With ωB97M-V without VV10//ωB97X-D3(BJ), we obtain for gaseous Si(SiH3)Cl3 (name: trichloro(silyl)silane) a permanent dipole moment of 1.54 D.

Calculations on substitutional Zn on the Al site at the (111) intrinsic stacking fault in AlAs (space group F-43m, No. 216) (q = -1) with DFT (r2SCAN) yield a Bader charge of Zn at the site nearest the fault plane of 0.62 e, a d_min(Zn–X) at the site nearest the fault plane, X = any neighboring atom of 2.458 Å, a Bader charge of Zn far from the fault of 0.61 e and a Zn nearest-neighbour distance far from the fault plane of 2.453 Å.

Calculations on H2P2O7²⁻ binding to [Al(H2O)6]³⁺ in water to give [Al(H2P2O7)(H2O)5]⁺ with release of H2O (ligand, in any protonation state: pyrophosphate) with DLPNO-CCSD(T)/CBS//B3LYP-D4 plus ωB97M-V/SMD solvation with no outer waters (remark: the same calculation in ωB97M-V/SMD missed its lab check; the method's mean absolute error on like measurements is 9.5 log units) yield a common logarithm of the equilibrium binding constant at 25 °C of 17.4.

Calculations on the Σ9 (114)[1-10] symmetric tilt grain boundary in bcc W (loading along the GB normal at 0 K, no Poisson relaxation, 34-site bicrystal cell, narrowest dimension 4.5 Å, GB separation 13 Å, cutoff 450 eV, strain from clean bicrystal length L_0, σ > 0 in tension) with DFT (r2SCAN) yield a σ_nn(ε = 0%) of 0.0 GPa, a σ_nn(ε = 3%) of 11.7 GPa, a σ_nn(ε = 6%) of 21.3 GPa, a σ_nn(ε = 9%) of 28.8 GPa, a σ_nn(ε = 12%) of 33.5 GPa and a σ_nn(ε = 13.5%) of 34.2 GPa.

Calculations on perovskite BaTiO3 with 1 Ti replaced by Ga and 1 O by F in a supercell of 8 formula units (most stable of the configurations tested, unstressed, monoclinic Cm) with r2SCAN+rVV10 (remark: not checked against measurements) yield a proportion of the valence band edge derived from oxygen states of 0.99, a Ti character of the CBM of 0.92 and an O character of the CBM of 0.06.

With r2SCAN+rVV10, we obtain for the reaction Si-N + H2S → Si-SH + H-N of one molecule with one Si-N bond in hydrogenated amorphous silicon carbonitride (SiCN:H) with 39% H (modelled as Si36N22C28H54) (at one 1.77 Å bond picked for a low transition state, with the attacked Si bonded to 2 N and 2 C, and the leaving N to 1 H and 2 Si at angles of 116° and 118° to the bond) (remark: this method missed its lab check on reaction energies; the glass is a bond-switching model; the attacked bond doesn't fully break) a G(products) − G(reactants) at 25 °C with each gas at 1 bar of 0.28 eV, a G(products) − G(reactants) at 400 °C with each gas at 1 bar of 0.92 eV and a G(products) − G(reactants) at 900 °C with each gas at 1 bar of 1.73 eV.

With r2SCAN-D4/SMD//B3LYP-D4, we obtain for Ge–O bond cleavage in Ge(GeH3)3–OH (germanium cluster model) by HF in aqueous solution (3 additional explicit water molecules, 1 M etchant, direct pathway without adduct formation) (remark: this method missed its lab check) a relative Gibbs energy of the pre-reactive complex (25 °C, separated reactants as zero) of 9.9 kJ mol⁻¹, a G(TS) − G(separated reactants) for Ge–F bond making, Ge–O bond breaking and 4 H transfers at 25 °C of 65.4 kJ mol⁻¹ and a relative free energy of the product complex (PC) at 25 °C, with the sum of the isolated reactants set to zero of 12.6 kJ mol⁻¹.

Calculations on NiI2 adsorbed on NiAl(110) exposing both Al and Ni atoms with detailed balance with unit sticking on rev-vdW-DF2 (remark: this method missed its lab check on binding energies) yield a desorption rate constant at 200 °C, log10(k/s⁻¹) of -20.0, a desorption rate constant at 300 °C, log10(k/s⁻¹) of -13.5 and a desorption rate constant at 400 °C, log10(k/s⁻¹) of -8.9.